According to r²SCAN, cubic H4 Zr3 (Fd$\bar{3}$m) has a net magnetization of 0.00 μ_B/atom. According to r2SCAN+U, tetragonal Mn4 O8 Sr1 (I4/m) (remark: the magnetic order is undecided) has a net magnetization of 1.08 μ_B/atom. According to HSEsol, Cu2BH3S4 (Cm) has a net magnetization of 0.00 μ_B/atom. At the r²SCAN level, tetragonal Gd1 Sb1 Sc1 (P4/nmm) shows a net magnetization of 0.15 μ_B/atom. According to r²SCAN, trigonal Ge2 Sb2 Te5 (P3m1) has a net magnetization of 0.00 μ_B/atom. At the r2SCAN+rVV10 level, tetragonal B2 C1 Pr1 Rh2 (I4/mmm) (remark: 4f moments left out) shows a net magnetization of 0.00 μ_B/atom. According to r²SCAN, tetragonal Ir3 Mg1 Pt2 Zn4 (P4/mmm) has a net magnetization of 0.00 μ_B/atom. At the GGA-PBEsol level, trigonal N2 Pa1 (P$\bar{3}$m1) shows a net magnetization of 0.00 μ_B/atom. At the HSEsol level, defect chalcopyrite HgGa2Te4 (I-4) shows a net magnetization of 0.00 μ_B/atom. According to r2SCAN+U, orthorhombic Br1 In1 (Cmcm) has a net magnetization of 0.00 μ_B/atom. According to GGA-PBEsol, tetragonal Cr4 K1 O8 (I4/m) has a net magnetization of 0.69 μ_B/atom. As measured, it has a saturation moment per atom of 0.68 μB. According to r2SCAN+rVV10, EuSnS2 (Pmc21) (remark: the magnetic order is undecided) has a net magnetization of 0.00 μ_B/atom. At the r²SCAN level, orthorhombic Si6 Ti2 W1 (C222) shows a net magnetization of 0.00 μ_B/atom. According to r²SCAN, Ti4N5 (P-1) has a net magnetization of 0.00 μ_B/atom. At the GGA-PBE level, hexagonal Ir3 W2 Zr3 (P6$_{3}$/mcm) shows a net magnetization of 0.00 μ_B/atom. According to r²SCAN, KHg2Tl (P63/mmc) has a net magnetization of 0.00 μ_B/atom. According to HSE, monoclinic Ag3 F7 Si1 (Cm) has a net magnetization of 0.00 μ_B/atom. According to r2SCAN+rVV10, tetragonal Nb1 O5 P1 (P4/nmm) has a net magnetization of 0.00 μ_B/atom. At the r²SCAN level, hexagonal KLaF$_{4}$ (P$\bar{6}$) shows a net magnetization of 0.00 μ_B/atom. At the GGA-PBE level, cubic Au1 Cu1 Gd1 Mg1 (F$\bar{4}$3m) shows a net magnetization of 0.00 μ_B/atom. According to r²SCAN, cubic perovskite PbTiO$_{3}$ has a net magnetization of 0.00 μ_B/atom. According to r2SCANh, LaTiN2F (Imm2) has a net magnetization of 0.00 μ_B/atom. At the r2SCAN+U level, monoclinic Cs2 F6 Na1 Ni1 (C2/m) (remark: the magnetic order is undecided) shows a net magnetization of 0.20 μ_B/atom. At the r²SCAN level, cubic Cl6 Eu1 Li1 Rb2 (Fm$\bar{3}$m) (remark: the magnetic order is undecided) shows a net magnetization of 0.60 μ_B/atom. According to r²SCAN, Ti5Sn3 (P63/mcm) has a net magnetization of 0.00 μ_B/atom. According to r2SCAN+U, monoclinic Ag1 Ni1 O4 Os1 (P2/m) has a net magnetization of 0.14 μ_B/atom. At the GGA-PBEsol level, cubic Ga1 H6 Li1 Na2 (Fm$\bar{3}$m) shows a net magnetization of 0.00 μ_B/atom. According to r²SCAN, rhombohedral Ba1 Hg2 O4 Sr1 (R$\bar{3}$m) has a net magnetization of 0.00 μ_B/atom. At the r²SCAN level, NaLi4Pt2Bi2 (P3m1) shows a net magnetization of 0.00 μ_B/atom. At the r²SCAN level, tetragonal I4 K1 Mn1 Na1 (P$\bar{4}$) shows a net magnetization of 0.00 μ_B/atom. At the r²SCAN level, Ti2TcSn (P4/mmm) shows a net magnetization of 0.00 μ_B/atom. According to GGA-PBE, monoclinic Be1 N2 Si1 (P2$_{1}$/m) has a net magnetization of 0.00 μ_B/atom.